DFT results

initially bare rutile TiO2(110), after adsorbing 5.2 HCl per nm², 1.15 nm² cell | r2SCAN+rVV10 (remark: a rebuilt layer, which a real surface needn't reach; from a provisional projection; sensitive to the slab's thickness) | mean ICOHP of the intact back bonds to Ti before the modification (surface O bonded to 1 H of the added atoms): -6.06 eV | mean ICOHP of the intact back bonds to Ti after the modification (surface O bonded to 1 H of the added atoms): -3.88 eV